Calculated properties

Mg2Cd3TeS4 (I-4m2); r2SCAN+rVV10; net magnetization: 0.0 μ_B/atom
Mg6GeO8 (Fm-3m); HSE06+D3; calculated energy gap: 6.5 eV